| compound | symmetry | case | measured | functional | remark | semilocal EA [eV] | ionization energy (IE) calculated with a semilocal XC functional [eV] |
|---|---|---|---|---|---|---|---|
| Hf3SiO8 | P-43m | (111) surface | - | r2SCAN+rVV10 | from the mean of two faces 1.1 eV apart | 2.98 | 7.80 |
| UGeTe4 | Cmc21 | (010) surface | - | r2SCAN+rVV10 | - | 4.47 | 4.91 |
| KNiP3O9 | R3, no. 146 | (10-10) slab | - | r2SCAN+rVV10 | - | 4.54 | 8.00 |
| Bi2Mn(TeO6)(SeO4)2 | P-31c, no. 163 | (0001) slab | - | r2SCAN+rVV10 | - | 7.29 | 9.62 |
| InSbO2F4 | P2_1/c, no. 14 | (100) slab | - | r2SCAN+rVV10 | from the mean of two faces 1.5 eV apart | 6.17 | 8.18 |
| Ga3Al2O6(AsO4) | Pmn21 | (010) surface | - | r2SCAN+rVV10 | - | 5.19 | 9.00 |
| Cu2CdGeSe3S | Cm, no. 8 | (001) slab | - | r2SCAN+rVV10 | - | 4.54 | 4.86 |
| CaPb2MgTe2O12 | Cmm2, no. 35 | (100) slab | - | r2SCAN+rVV10 | - | 6.91 | 7.69 |
| monoclinic Cu2SiS3 | Cc | (010) surface | - | r2SCAN+rVV10 | - | 3.72 | 5.37 |
| Li2TlCa4InO8 | P2 | (20-1) surface | - | r2SCAN+rVV10 | a learned potential puts a cut that couldn't be used 0.39 J/m² lower | 3.08 | 5.55 |
| GaMoO3 | C2/c, no. 15 | (22-1) slab | - | r2SCAN+U | about 1.3 eV less on a face of like energy | 3.56 | 5.77 |
| rhombohedral C60 polymer (C) | - | (10-14) slab | C (graphene): electron affinity = 4.71 eV (bilayer graphene, nominal value); C60 (fullerite, Fm-3m): ionisation energy = 6.2 eV (UPS) | r2SCAN+rVV10 | - | 4.41 | 5.27 |
| ScPaS4 | C2/m | (100) surface | - | r2SCAN+rVV10 | - | 5.14 | 6.59 |
| FeC | F-43m, no. 216 | (110) slab | - | r2SCAN+rVV10 | a learned potential puts a cut that couldn't be used 0.29 J/m² lower | 5.11 | 5.79 |
| Mg2CdO3 | P-3m1, no. 164 | (10-12) slab | - | r2SCAN+rVV10 | - | 2.50 | 5.25 |
| MgMo3F20 | C2/m, no. 12 | (100) slab | - | r2SCAN+U+rVV10 | - | 6.49 | 10.52 |